Calculated properties

compound & space group & theory & calculated smallest direct gap [eV] \\
\hline
ZrSn3S4Se4 & P3m1 & rVV10 & 0.404 \\